First-principles data

PBEsol interface line-up with HSE06 oxide band edges run on MoC/HfO₂ (2.9 nm)/SiO₂ (0.4 nm) with 1 Al in the cap plane and 2 Ir in the contact plane finished: effective work function (EWF) = 4.41 eV
PBEsol interface line-up with HSE06 oxide band edges run on TiC/HfO₂/SiO₂ structure (t_HfO₂ = 2.1 nm, t_SiO₂ = 0.5 nm) whose cap plane contains 1 Al, oxygen plane 3 empty site(s), contact plane 4 empty site(s) and second plane 3 N plus 1 O finished: effective work function (EWF) = 4.91 eV
PBEsol interface line-up with HSE06 oxide band edges run on HfN electrode on a bilayer dielectric of 2.6-nm-thick HfO₂ and 0.5-nm-thick SiO₂ with 2 carbon and 1 nitrogen atoms in the oxygen plane and 2 of the second-plane sites unoccupied finished: effective work function (EWF) = 4.08 eV
PBEsol interface lineup with HSE06 oxide band edges run on ZrN/1.8 nm HfO₂/0.7 nm SiO₂ (cap plane: 1 Zr, O plane: 3 N, contact plane: 2 Hf + 2 Sc, 2nd plane: 2 C) finished: effective work function (EWF) = 3.97 eV
PBEsol interface line-up with HSE06 oxide band edges run on TiN on 2.4 nm HfO2 and 0.5 nm SiO2, cap plane with 1 Al and 2 Zr, oxygen plane with 3 vacant, contact plane with 4 vacant, second plane with 3 O finished: effective work function (EWF) = 3.88 eV